KNa2O3PS (No. 8) was studied in MGGAC, where its mean electron mass equals 0.44 electron masses. Within LDA, Pt2S4Se2Sn (No. 156) is found to have a mean electron mass of 0.48 electron masses.